First-principles data

transition-state theory on RPBE with r2SCAN+rVV10's prefactor predicts that an isolated Cu adatom at an Bi-alloyed A-type step edge on Cu(111) (Bi in alternate edge sites) (remark: the same calculation in r2SCAN+rVV10 missed its lab check on barriers; the adatom is metastable, as it's lower once it enters or rearranges the surface; the added element's arrangement is assumed) has a hopping rate per path along the step edge, at its foot, at 25 °C of 1e+09 s⁻¹, a hopping rate per path along the step edge, at its foot, at 100 °C of 5.2e+09 s⁻¹, a hopping rate per path along the step edge, at its foot, at 250 °C of 3.2e+10 s⁻¹ and a hopping rate per path along the step edge, at its foot, at 400 °C of 9e+10 s⁻¹.

RPBE on r2SCAN+rVV10 geometries gives single potassium atom on free-standing graphene with a four-atom vacancy centred on one C with its three neighbours, its 6 edge atoms each bonded to one H (remark: not checked against measurements) an energy barrier for passing through the monolayer from the landing site of 1.45 eV.